DFT results

| Compound | Case | Method | Bond length Ga-F [Å] | Bond length Ga-N [Å] |
|---|---|---|---|---|
| GaN(10-10), with one F on each top Ga and one H on each top N | surface Ga atom (bonded to F and 3 N; 1.6 Å below the surface's top heavy atom; one of 6 alike) | r2SCAN+rVV10 | 1.77 | 1.94 |